1. Mo–C3H5 bond dissociation in gas-phase Mo(C3H5)(CO)2, giving Mo(CO)2 + C3H5: CCSD(T)//ωB97X-D3(BJ) (remark: not checked against measurements; some of this molecule's thresholds have a large triples correction; a ground state's spin is unsure) energy required to break the bond at T = 0 K 3.09 eV
2. gas-phase dissociation CoH(chd) → CoH + chd, chd: 1,3-cyclohexadiene: CCSD(T)//ωB97X-D3(BJ) (remark: not checked against measurements; spin-contaminated) energy required to break the bond at T = 0 K 1.99 eV
3. gas-phase dissociation CuCl(C2Me2) → CuCl + MeC≡CMe, C2Me2: 2-butyne: CCSD(T)//ωB97X-D3(BJ) (remark: not checked against measurements) energy required to break the bond at T = 0 K 1.95 eV
4. gas-phase dissociation MnCp(CO)2(PH3) → Mn(CO)2(PH3) + Cp: r2SCAN-D4//ωB97X-D3(BJ) (remark: not checked against measurements; the double hybrid and the other functionals disagree) energy required to break the bond at T = 0 K 4.70 eV
5. the gas-phase dissociation W(CO)4(PMe3) → W(CO)3(PMe3) + CO: B2GP-PLYP-D3(BJ)//ωB97X-D3(BJ) (remark: not checked against measurements) energy required to break the bond at T = 0 K 2.07 eV
6. gas-phase dissociation GaMe3(thf) → GaMe3 + THF, thf: tetrahydrofuran: ωB97M-V//ωB97X-D3(BJ) (remark: not checked against measurements) energy required to break the bond at T = 0 K 0.63 eV
7. gas-phase dissociation Mg(SiMe3)2 → Mg(SiMe3) + SiMe3: ωB97M-V//ωB97X-D3(BJ) (remark: not checked against measurements) energy required to break the bond at T = 0 K 2.37 eV
8. gas-phase dissociation GaCl3(OMe2) → GaCl3 + Me2O: CCSD(T)//ωB97X-D3(BJ) (remark: not checked against measurements) energy required to break the bond at T = 0 K 1.12 eV
9. vapor-phase MoCl4(OH) splitting into neutral MoCl4 and OH fragments: CCSD(T)//ωB97X-D3(BJ) (remark: not checked against measurements; some of this molecule's thresholds have a large triples correction) energy required to break the bond at T = 0 K 2.57 eV
10. gas-phase dissociation Nb(O)Et3 → NbEt3 + O: ωB97M-V//ωB97X-D3(BJ) (remark: not checked against measurements) energy required to break the bond at T = 0 K 7.71 eV
11. the gas-phase dissociation ScCp2(SiH3) → ScCp2 + SiH3: ωB97M-V//ωB97X-D3(BJ) (remark: not checked against measurements) energy required to break the bond at T = 0 K 2.46 eV
12. gas-phase dissociation P(NEt2)2(OH) → P(NEt2)(OH) + NEt2: r2SCAN-D4//ωB97X-D3(BJ) (remark: not checked against measurements) energy required to break the bond at T = 0 K 2.69 eV
13. gas-phase dissociation HfCp(NMe2) → HfCp + NMe2: CCSD(T)//ωB97X-D3(BJ) (remark: not checked against measurements; spin-contaminated) energy required to break the bond at T = 0 K 3.82 eV
14. the gas-phase dissociation MnCp(CO)(CNMe) → MnCp(CNMe) + CO, CNMe: methyl isocyanide: ωB97M-V//ωB97X-D3(BJ) (remark: not checked against measurements; a ground state's spin is unsure; spin-contaminated) energy required to break the bond at T = 0 K 0.77 eV
15. gas-phase dissociation S(OH)(OtBu) → S(OH) + OtBu: B2GP-PLYP-D3(BJ)//ωB97X-D3(BJ) (remark: not checked against measurements) energy required to break the bond at T = 0 K 2.79 eV
16. gas-phase dissociation FeCpMe(CO)2 → FeCp(CO)2 + CH3: B2GP-PLYP-D3(BJ)//ωB97X-D3(BJ) (remark: not checked against measurements; spin-contaminated) energy required to break the bond at T = 0 K 2.09 eV
17. the gas-phase dissociation Ru(CO)4(py) → Ru(CO)3(py) + CO, py: pyridine: PBE0-D3(BJ)//ωB97X-D3(BJ) (remark: not checked against measurements) energy required to break the bond at T = 0 K 1.25 eV
18. gas-phase dissociation GeMe3(iPr) → GeMe2(iPr) + CH3: CCSD(T)//ωB97X-D3(BJ) (remark: not checked against measurements) energy required to break the bond at T = 0 K 3.47 eV
19. gas-phase dissociation YCp2(SH) → YCp(SH) + Cp: ωB97M-V//ωB97X-D3(BJ) (remark: not checked against measurements) energy required to break the bond at T = 0 K 4.73 eV
20. gas-phase dissociation W(CO)5(PMe3) → W(CO)5 + PMe3: ωB97M-V//ωB97X-D3(BJ) (remark: not checked against measurements) energy required to break the bond at T = 0 K 2.27 eV
21. gas-phase dissociation YEt2(OH) → YEt(OH) + C2H5: r2SCAN-D4//ωB97X-D3(BJ) (remark: not checked against measurements) energy required to break the bond at T = 0 K 2.49 eV
22. gas-phase dissociation Al(EtCp)Me2 → AlMe2 + EtCp: CCSD(T)//ωB97X-D3(BJ) (remark: not checked against measurements) energy required to break the bond at T = 0 K 3.41 eV
23. gas-phase dissociation RuH(hfac)(CO)2 → RuH(hfac)(CO) + CO, hfac: hexafluoroacetylacetonato: PBE0-D3(BJ)//ωB97X-D3(BJ) (remark: not checked against measurements) energy required to break the bond at T = 0 K 2.48 eV
24. gas-phase dissociation CoCp(py) → CoCp + pyridine, py: pyridine: PBE0-D3(BJ)//ωB97X-D3(BJ) (remark: not checked against measurements) energy required to break the bond at T = 0 K 1.50 eV
25. gas-phase dissociation AsMe2(OSiMe3) → AsMe(OSiMe3) + CH3: B2GP-PLYP-D3(BJ)//ωB97X-D3(BJ) (remark: not checked against measurements) energy required to break the bond at T = 0 K 2.65 eV
26. the gas-phase dissociation Mn(iPr-amd)2 → Mn(iPr-amd) + iPr-amd, iPr-amd: N,N'-diisopropylacetamidinato: PBE0-D3(BJ)//ωB97X-D3(BJ) (remark: not checked against measurements) energy required to break the bond at T = 0 K 3.99 eV
27. the gas-phase dissociation TeCl(OSiMe3) → Te(OSiMe3) + Cl: B2GP-PLYP-D3(BJ)//ωB97X-D3(BJ) (remark: not checked against measurements) energy required to break the bond at T = 0 K 2.64 eV
28. gas-phase dissociation SbMe2(OiPr) → SbMe2 + OiPr: r2SCAN-D4//ωB97X-D3(BJ) (remark: not checked against measurements) energy required to break the bond at T = 0 K 2.85 eV
29. gas-phase dissociation WHEt5 → WHEt4 + C2H5: ωB97M-V//ωB97X-D3(BJ) (remark: not checked against measurements) energy required to break the bond at T = 0 K 1.49 eV
30. vapor-phase HfF4(CO) splitting into neutral HfF4 and CO fragments: CCSD(T)//ωB97X-D3(BJ) (remark: not checked against measurements) energy required to break the bond at T = 0 K 0.29 eV
31. gas-phase dissociation NbF4(NHtBu) → NbF3(NHtBu) + F: B2GP-PLYP-D3(BJ)//ωB97X-D3(BJ) (remark: not checked against measurements) energy required to break the bond at T = 0 K 5.28 eV
32. the gas-phase dissociation ScCp2H → ScCp2 + H: ωB97M-V//ωB97X-D3(BJ) (remark: not checked against measurements) energy required to break the bond at T = 0 K 2.85 eV